CCHOH adsorbed on the Ru(0001) surface was studied in RPBE//rev-vdW-DF2 (remark: the same calculation in rev-vdW-DF2 missed its lab check), where its reaction energy to form it from the gases CH4, H2O and H2 equals 2.81 eV.
Within HSE06, substitutional gold on the silicon site (Au_{Si}) in β-trisilicon tetranitride (relaxed off-site Au configuration, -3 charge state) is found to have an Au self-force constant along the softest principal axis of 4.7 eV/Å², an on-site IFC of Au (intermediate axis) of 11.8 eV/Å² and an on-site force constant of Au along the stiffest direction of 29.4 eV/Å².
The reaction Ru(EtCp)2 → C14H17Ru* + H* (by C-H scission; Ru(EtCp)2 = bis(ethylcyclopentadienyl)ruthenium) at a full inhibitor layer of 3-hexyne (bound by hexyne → C6H9* + ½ H2; 3.4 per nm²) on bare Co(0001) (1.47 nm² cell) was studied in optB88-vdW//r²SCAN+rVV10 (remark: not checked against measurements), where its reaction energy with the products still adsorbed, referenced to the separated reactants equals 1.02 eV.
A C atom (in a molecule with no bond to the surface; bonded to N and 3 C; one of 2 alike) of intact adsorbed SiH2(NHtBu)2 on amorphous SiO2 bearing 4.1 OH groups per square nanometer (coverage 0.69 × 10¹⁴ cm⁻²) was studied in HSE06 ΔSCF on r²SCAN+rVV10 geometries (remark: its lab check passed, but had no case like this; one small patch, and a learned potential made the glass; the surface is metastable, as it has a lower form), where its C 1s XPS peak position on a binding-energy scale zeroed at the adsorbate-free surface's vacuum level and calibrated with one measured line equals 291.10 eV.
Within r2SCAN, an O atom (bonded to 1 In and 2 Ga; 2.76 Å from the defect) (the higher in coupling of 2 such) at an O vacancy holding two H (charge +2; as one H on metal and a hydroxyl; the missing O was bonded to 2 In, 1 Ga and 1 Zn; nearest metals Ga at 1.7 Å, Zn at 2.0 Å, In at 2.6 Å, In at 2.9 Å and Ga at 3.1 Å) in a-InGaZnO4 (low density, 5.53 g/cc) (remark: such values missed their lab check; a learned potential made the glass) is found to have a ¹⁷O quadrupole coupling constant (C_Q) of 6.13 MHz and an electric-field-gradient (EFG) asymmetry η of 0.41.
The reaction Si3H8(g) → Si2H5* + SiH3* (dissociative adsorption) at two neighbouring rebonded atoms at a step's foot (bare Si and bare Si) on otherwise H-terminated Si(001)-(2×1) with rebonded SB steps (in-plane supercell area 4.73 nm²) was studied in r²SCAN+rVV10, where its ZPE correction to the activation barrier, relative to the adsorbed state equals -0.02 eV, its ZPE(TS) − ZPE(separated reactants) equals -0.01 eV, its zero-point correction to E_ads before reaction equals 0.01 eV and its zero-point vibrational contribution to the energy of reaction, with the separated reactants as the zero of energy and the product as the final state equals 0.05 eV.
Within r2SCAN, an O atom (bonded to 2 In and 2 Zn; 2.92 Å from the defect) at an O vacancy holding two H (charge +2; as one H on metal and a hydroxyl; the missing O was bonded to 1 In and 3 Zn; nearest metals Zn at 1.8 Å, In at 2.0 Å, Zn at 2.4 Å, Zn at 2.4 Å and In at 3.6 Å) in amorphous In-Ga-Zn-O (In:Ga:Zn = 5:1:6) (remark: not checked against measurements; a learned potential made the glass; includes a lasting rearrangement of the glass; without the cell's charged background, about 0.2 eV higher per unit of positive charge; with the core hole its sign may differ) is found to have an initial-state oxygen 1s core-electron binding energy minus its mean value in the film without defects of -0.06 eV and an initial-state contribution to the O 1s binding energy shift, referenced to the same atom with no defect present of 0.10 eV.
Within r²SCAN + Boltzmann transport, Al3Ir (P6_3/mmc, #194) (remark: this method missed its lab check; the lattice has imaginary phonons at 295 K in one or more functionals) is found to have a phonon-limited electrical resistivity along a at 673 K of 53.3 μΩ cm, a phonon-limited electrical resistivity along c at 673 K of 70.0 μΩ cm and a direction-averaged phonon-limited resistivity at 673 K of 57.9 μΩ cm.
Within r²SCAN-D4//ωB97X-D3(BJ), gaseous AsCl2(NHtBu) (name: (tert-butylamino)dichloroarsine) (remark: not checked against measurements; the ion is at best metastable) is found to have an adiabatic ionization energy (AIE) of 8.38 eV.
Within r²SCAN+rVV10, F/Cu(110) with 8.4 F atoms nm⁻² adsorbed on the originally clean surface (0.72 nm² slab cell) (remark: this method missed its lab check on level shifts) is found to have an electron work function of 7.11 eV and a Δφ vs. the unmodified surface of 2.56 eV.
A carbon–vacancy defect pair (C_{O}–Va_{O}) in corundum (aluminium oxide) (charge -1, spin 1/2, about C1 symmetry, nucleus: O with 4 Al at 1.86 to 1.97 Å, 1.86 Å from the atom with the most spin) was studied in r²SCAN on HSE06 geometries, where its ¹⁷O quadrupole coupling constant equals 2.19 MHz and its N↑ − N↓ in the atom's Voronoi cell equals 0.027 electrons.
H2O precursor or reactant on a fluorinated hexagonal wurtzite ZnO(10-10) surface with 11.9 fluorine atoms per nm² (non-dissociative adsorption, θ = 0.75 nm⁻²) was studied in r²SCAN+rVV10 (remark: not checked against measurements; the surface is metastable, as it has a lower form), where its E_slab+ads − E_slab − E_ads,free equals -0.88 eV.
an isolated Sr⁰–Bi⁰ atom pair (lowest-lying state found, measured from the free-atom dissociation limit) was studied in scalar-relativistic Hartree-Fock (remark: not checked against measurements), where its interatomic potential energy U(r) at r = 0.8 Å equals 745.7 eV, its interatomic potential energy U(r) at r = 0.9 Å equals 466.4 eV and its interatomic potential energy U(r) at r = 1 Å equals 301.8 eV.
surface decomposition of SiH2CH2CHCH2* to SiHCH2CHCH2* + H* on the Si termination of NiSi2(111) was studied in harmonic transition-state theory on optB88-vdW//rev-vdW-DF2 (remark: the same calculation in rev-vdW-DF2 missed its lab check on barriers; the saddle is mainly another motion than the bond's breaking), where its base-10 logarithm of the forward reaction rate constant in s⁻¹ at 200 °C equals 5.5, its base-10 logarithm of the forward reaction rate constant in s⁻¹ at 300 °C equals 6.7, its base-10 logarithm of the forward reaction rate constant in s⁻¹ at 400 °C equals 7.6 and its log10 k_b (s⁻¹ per site, unit coverages) at 300 °C equals 5.6.
an isolated Ar⁰–Ge⁰ atom pair (lowest electronic state found, head-on collision, vs. center-of-mass energy) was studied in scalar-relativistic CCSD(T) (remark: not checked against measurements), where its internuclear separation at closest approach for E = 1000 eV equals 0.519 Å.
the reaction Ni(iPr-dad)2* → Ni(iPr-dad)* + iPr-dad* on Ni-terminated δ-Ni2Si(100) (axes b < a < c) (iPr-dad: 1,4-diisopropyl-1,4-diazabutadiene) was studied in harmonic transition-state theory on r²SCAN+rVV10//rev-vdW-DF2 (remark: the same calculation in rev-vdW-DF2 missed its lab check on barriers), where its log10 k_b (s⁻¹ per site, unit coverages) at 300 °C equals -18.0 and its log10 of the reaction probability per incident gas molecule at 300 °C equals 0.0.